{"compound": "orthorhombic Cr3La2O12", "space_group": "Fddd, orthorhombic", "method": "r2SCAN", "energy of formation [eV per atom]": -2.49}